## LiPF₆ (No. 148), As_P defect, +3% biaxial strain in the (0001) plane (indexed on the ordered cell), 1 in 4
DFT-LDA results
remark: doubtful: it includes the strain energy of another functional's geometry
ΔE_sub: 3.26 eV

## VNbO4 (P21/c), neutral O vacancy (next to 2 Nb and 1 V), 36-atom cell
DFT (PBEsol) results
average displacement of first-nearest-neighbor atoms away from the defect site: -0.024 Å
maximum atomic displacement in the host lattice: 0.128 Å

## CdTiCl₆, Hf_Ti defect in a sheet, site fraction 1/4
DFT (r2SCAN) results
conduction band minimum below the vacuum level: 5.75 eV

## SrAg2 (Imma), (110) surface, 6.2 Å film
DFT (PBE) results
surface energy: 0.68 J m⁻²

## 3C-AlN
DFT (PBE) results
remark: doubtful: it includes the strain energy of another functional's geometry
ΔHf: -1.39 eV per atom
experiment: AlN (hexagonal, P63mc): formation enthalpy -318 kJ/mol, or -1.648 eV/atom (298 K)

## LiAlC (No. 216)
DFT (PBEsol) results
remark: doubtful
a: 4.892 Å
mean NN distance: 2.118 Å

## Ag2BiO3 (Pc), Hg substituting for Ag (site 1 of 4), 1 in 8
DFT (PBEsol) results
a: 6.108 Å
lattice constant b: 6.211 Å
unit-cell parameter c: 11.52 Å
change in cell volume per atom: 2.272 %

## zircon-type YAsO₄, Yᵢ⁰ defect, 36-atom supercell
DFT (PBEsol) results
total spin magnetic moment of the cell: 1 Bohr magnetons
largest on-site spin moment: 0.104 Bohr magnetons

## PdCo₂ (No. 194)
DFT (PBE) results
calculated band gap Eg: 0.00 eV

## orthorhombic NiGe (No. 62), (100)-oriented surface, 8.0 Å thick film
DFT (PBEsol) results
work function φ: 4.70 eV

## NaTaN₂ (No. 166), (11-20)-oriented surface, 9.3 Å thick film
HSE06@PBE results
conduction band minimum below the vacuum level: 1.91 eV

## Zn₂PI (No. 160)
SevenNet-l3i5+D3(BJ) (machine-learned potential) results
VRH shear modulus G: 14.85 GPa
Young's modulus (Voigt–Reuss–Hill average): 39.76 GPa
elastic stiffness coefficient c11: 89.25 GPa
elastic stiffness coefficient c12: 41.33 GPa
elastic stiffness coefficient c13: 14.65 GPa
elastic stiffness coefficient c33: 64.00 GPa